monoclinic gallium oxide, gallium–oxygen divacancy, charge 0, spin 1/2, on the Ga site with 4 O at a mean 1.84 Å and the O site with 3 Ga at a mean 1.91 Å, about Cs symmetry, nucleus: Ga with 6 O at 1.91 to 2.14 Å, 1.98 Å from the atom with the most spin, mean of 2 alike; DD-PBE0 on HSE06 geometries; quadrupole coupling eQVzz/h of ⁶⁹Ga 14.4 MHz; net spin on the atom (in its Voronoi cell) -0.006 electrons
wurtzite GaN (space group P63mc), Fe on Ga's site next to interstitial H, charge +1, spin 5/2, about C3v symmetry, nucleus: Ga with 4 N at 1.90 to 2.01 Å and 1 Fe at 2.65 Å, 2.65 Å from the atom with the most spin, mean of 3 alike; PBEsol on HSE06 geometries (remark: the sign means little, as η is near 1); quadrupole coupling eQVzz/h of ⁶⁹Ga -23.9 MHz
IGZO (space group P2/m, #10), interstitial F atom, Ga and Zn ordered in rows, charge 0, spin 1/2, about Cs symmetry, nucleus: Ga with 4 O at 1.81 to 1.86 Å, 1.81 Å from the atom with the most spin; r2SCAN on HSE06 geometries; quadrupole coupling eQVzz/h of ⁶⁹Ga 17.4 MHz; net spin on the atom (in its Voronoi cell) -0.008 electrons